K2NiF4-type TiSr2O4, strontium-site lanthanum
functional: a hydrogen-like model (on r²SCAN's band mass)
remark: a hydrogen-like estimate
depth of the donor charge transition level from the CBM: 0.00 eV
deepest defect level measured from the nearest band edge: 0.00 eV

beta-TaON [P21/c], interstitial O
functional: r²SCAN, against HSE06's band edges
depth of the donor charge transition level from the CBM: 1.15 eV
acceptor transition level relative to the valence band maximum: 1.97 eV
deepest defect level measured from the nearest band edge: 1.15 eV

orthorhombic Ti2CaO5 [Pmmn], calcium-site lead
functional: r²SCAN, against HSE06's band edges
depth of the donor charge transition level from the CBM: 3.29 eV
deepest defect level measured from the nearest band edge: 1.54 eV

rhombohedral RhSc3O6 [R-3], scandium-site iridium
functional: r²SCAN, against HSE06's band edges
depth of the donor charge transition level from the CBM: 2.50 eV
acceptor transition level relative to the valence band maximum: 2.85 eV
deepest defect level measured from the nearest band edge: 1.35 eV

monoclinic W2Sr3O9 [C2/c], nickel in an interstitial position
functional: r²SCAN, against HSE06's band edges
depth of the donor charge transition level from the CBM: 0.82 eV
deepest defect level measured from the nearest band edge: 1.90 eV

monoclinic Dy2O3 [C2/m], nickel in an interstitial position
functional: r²SCAN, against HSE06's band edges
remark: 4f levels left out
depth of the donor charge transition level from the CBM: 1.25 eV
deepest defect level measured from the nearest band edge: 2.35 eV

tetragonal Zn2HgMgS4 [I-42m], phosphorus in an interstitial position
functional: r²SCAN, against HSE06's band edges
depth of the donor charge transition level from the CBM: 0.95 eV
acceptor transition level relative to the valence band maximum: 1.88 eV
deepest defect level measured from the nearest band edge: 0.95 eV

monoclinic Ga2Li2TeSe3 [C2], hydrogen in an interstitial position
functional: r²SCAN, against HSE06's band edges
depth of the donor charge transition level from the CBM: 1.38 eV
deepest defect level measured from the nearest band edge: 1.38 eV
acceptor transition level relative to the valence band maximum: 1.55 eV
ΔE_form(H_i, q = +1) at the VBM: 0.48 eV

hexagonal Al2BaO4 [P6_3], silver in an interstitial position
functional: r²SCAN, against HSE06's band edges
depth of the donor charge transition level from the CBM: 1.44 eV
deepest defect level measured from the nearest band edge: 1.44 eV
acceptor transition level relative to the valence band maximum: 4.36 eV

orthorhombic Hg2AgBS4 [Pmn2_1], sulfur-site phosphorus
functional: r²SCAN, against HSE06's band edges
depth of the donor charge transition level from the CBM: 0.84 eV
acceptor transition level relative to the valence band maximum: 0.81 eV
deepest defect level measured from the nearest band edge: 0.81 eV

CuZn2AlSe4 [I-42m], interstitial Cl
functional: r²SCAN, against HSE06's band edges
depth of the donor charge transition level from the CBM: 1.61 eV
acceptor transition level relative to the valence band maximum: 1.02 eV
deepest defect level measured from the nearest band edge: 1.02 eV

rhombohedral MoCa3O6 [R-3], sulfur in an interstitial position
functional: r²SCAN, against HSE06's band edges
depth of the donor charge transition level from the CBM: 1.34 eV
deepest defect level measured from the nearest band edge: 1.62 eV

tetragonal ordered ZnTe0.5S0.5 [I-42d], zinc-site aluminum
functional: r²SCAN, against HSE06's band edges
depth of the donor charge transition level from the CBM: 0.05 eV
acceptor transition level relative to the valence band maximum: 2.46 eV
deepest defect level measured from the nearest band edge: 0.05 eV

orthorhombic HfSrO3 [Pnma], hydrogen in an interstitial position
functional: r²SCAN, against HSE06's band edges
depth of the donor charge transition level from the CBM: 1.70 eV
acceptor transition level relative to the valence band maximum: 4.15 eV
deepest defect level measured from the nearest band edge: 1.70 eV
H⁺ interstitial formation energy at the top of the valence band (chemical potential from H2 gas): -1.70 eV

monoclinic In2ZnAg2S5 [Cm], nitrogen in an interstitial position
functional: r²SCAN, against HSE06's band edges
depth of the donor charge transition level from the CBM: 0.90 eV
acceptor transition level relative to the valence band maximum: 1.16 eV
deepest defect level measured from the nearest band edge: 0.34 eV

cubic perovskite TiSrO3, cobalt in an interstitial position
functional: a hydrogen-like model (on r²SCAN's band mass)
remark: a hydrogen-like estimate
depth of the donor charge transition level from the CBM: 0.00 eV